DFT results

- TiTaInC in P-6m2: PBEsol formation energy -0.65 eV per atom
- K3Na3Sb2AsH3 in R3: SOGGA hole mass (harmonic mean over directions) 0.707 m_e
- Hg1 Mg5 S4 Te2 in R3, No. 146: r2SCAN theoretical band gap 1.73 eV
- Be4Se3O in P-43m: PBEsol electron effective mass 0.37 electron masses
- Al2 Co3 Fe3 V4 in I4/mmm, No. 139: optPBE-vdW magnetic moment 0.36 μB per atom
- TiN2O6F2 in P-3: r2SCAN mean electronic relative permittivity 3.572, long-wavelength refractive index (mean over directions) 1.890, birefringence (extraordinary less ordinary index) -0.305
- CsCdYF6 in P312: DSH theoretical band gap 11.42 eV
- Cd4SiGeO8 in F-43m: r2SCAN (remark: without LO-TO splitting) highest zone-center phonon 795 cm⁻¹